Simulation summary

formula, system, method, remark, result
"methyl-terminated amorphous SiO2 with residual OH (2.8 Si-CH3 and 1.4 OH per nm²), a model of SiOCH", "butylphosphonic acid adsorbed, lateral cell area: 1.45 nm²", transition-state theory on r2SCAN+rVV10, not checked against measurements; one patch of a glass that a learned potential made; the slab may have a lower form, molecular desorption activation energy from the local Arrhenius slope at 250 °C 1.20 eV; log10 of the prefactor of molecular desorption in s⁻¹ at 250 °C 19.5; log10 of the rate constant for non-dissociative desorption in s⁻¹ at 150 °C 5.1; log10 of the rate constant for non-dissociative desorption in s⁻¹ at 250 °C 7.9; log10 of the rate constant for non-dissociative desorption in s⁻¹ at 350 °C 9.7; log10 of the rate constant for non-dissociative desorption in s⁻¹ at 450 °C 11.1
amorphous Al2O3 with 7.2 OH/nm², "MoO2Cl2 adsorbed on a full inhibitor layer of 2,2,6,6-tetramethyl-3,5-heptanedione (enol) (bound by Hthd + OH* → C11H19O2* + H2O; 1.8 per nm²), less one molecule per cell,, lateral cell area: 1.11 nm²", transition-state theory on r2SCAN+rVV10, not checked against measurements; one patch of a glass that a learned potential made; the slab has a lower form; with estimated vibrations, molecular desorption activation energy from the local Arrhenius slope at 400 °C 1.65 eV; log10 of the prefactor of molecular desorption in s⁻¹ at 400 °C 17.7; log10 of the rate constant for non-dissociative desorption in s⁻¹ at 250 °C 1.8; log10 of the rate constant for non-dissociative desorption in s⁻¹ at 400 °C 5.3; log10 of the rate constant for non-dissociative desorption in s⁻¹ at 550 °C 7.6
bare ruthenium(0001), "(2,4-dimethylpentadienyl)(ethylcyclopentadienyl)ruthenium adsorbed on a full inhibitor layer of pyridine (bound by pyridine → pyridine*; 2.5 per nm²), less one molecule per cell,, lateral cell area: 1.57 nm²", transition-state theory on optB88-vdW//r2SCAN+rVV10, not checked against measurements; with estimated vibrations, molecular desorption activation energy from the local Arrhenius slope at 250 °C 1.26 eV; log10 of the rate constant for non-dissociative desorption in s⁻¹ at 150 °C 2.9; log10 of the rate constant for non-dissociative desorption in s⁻¹ at 250 °C 5.8; log10 of the rate constant for non-dissociative desorption in s⁻¹ at 350 °C 7.8
amorphous HfO2 with 6.7 OH per nm², "thiophene adsorbed, 1.19 nm² cell", transition-state theory on r2SCAN+rVV10, not checked against measurements; one patch of a glass that a learned potential made, molecular desorption activation energy from the local Arrhenius slope at 250 °C 0.67 eV; log10 of the prefactor of molecular desorption in s⁻¹ at 250 °C 15.9; log10 of the rate constant for non-dissociative desorption in s⁻¹ at 150 °C 7.9; log10 of the rate constant for non-dissociative desorption in s⁻¹ at 250 °C 9.4; log10 of the rate constant for non-dissociative desorption in s⁻¹ at 350 °C 10.4; log10 of the rate constant for non-dissociative desorption in s⁻¹ at 450 °C 11.2
amorphous Si3N4 with 4.3 NH2 and 4.3 NH per nm², "2,2,6,6-tetramethyl-3,5-heptanedione (enol) adsorbed, 2.33 nm² cell", transition-state theory on rev-vdW-DF2//r2SCAN+rVV10, not checked against measurements; one patch of a glass that a learned potential made; the slab has a lower form, molecular desorption activation energy from the local Arrhenius slope at 250 °C 0.60 eV; log10 of the rate constant for non-dissociative desorption in s⁻¹ at 150 °C 10.8; log10 of the rate constant for non-dissociative desorption in s⁻¹ at 250 °C 12.2; log10 of the rate constant for non-dissociative desorption in s⁻¹ at 350 °C 13.1
bare molybdenum(110), "bis(ethylcyclopentadienyl)ruthenium adsorbed on a full inhibitor layer of (dimethylamino)trimethylsilane (bound by SiMe3(NMe2) → SiC5H14N* + ½ H2; 2.0 per nm²), lateral cell area: 1.54 nm²", transition-state theory on optB88-vdW//r2SCAN+rVV10, "not checked against measurements; the adsorbed precursor has a lower state, perhaps behind a barrier; with estimated vibrations", molecular desorption activation energy from the local Arrhenius slope at 250 °C 0.83 eV; log10 of the rate constant for non-dissociative desorption in s⁻¹ at 150 °C 8.3; log10 of the rate constant for non-dissociative desorption in s⁻¹ at 250 °C 10.2; log10 of the rate constant for non-dissociative desorption in s⁻¹ at 350 °C 11.5
bare tungsten(110), "octylphosphonic acid adsorbed, lateral cell area: 1.48 nm²", transition-state theory on rev-vdW-DF2//r2SCAN+rVV10, this method missed its lab check on desorption; crowded by its periodic images, molecular desorption activation energy from the local Arrhenius slope at 250 °C 2.14 eV; log10 of the rate constant for non-dissociative desorption in s⁻¹ at 150 °C -4.6; log10 of the rate constant for non-dissociative desorption in s⁻¹ at 250 °C 0.3; log10 of the rate constant for non-dissociative desorption in s⁻¹ at 350 °C 3.6; log10 of the rate constant for non-dissociative desorption in s⁻¹ at 450 °C 6.0
bare copper(111), "tetrakis(dimethylamido)titanium adsorbed, lateral cell area: 0.88 nm²", transition-state theory on r2SCAN+rVV10, crowded by its periodic images, molecular desorption activation energy from the local Arrhenius slope at 250 °C 1.44 eV; log10 of the prefactor of molecular desorption in s⁻¹ at 250 °C 21.6; log10 of the rate constant for non-dissociative desorption in s⁻¹ at 150 °C 4.4; log10 of the rate constant for non-dissociative desorption in s⁻¹ at 250 °C 7.7; log10 of the rate constant for non-dissociative desorption in s⁻¹ at 350 °C 9.9; log10 of the rate constant for non-dissociative desorption in s⁻¹ at 450 °C 11.5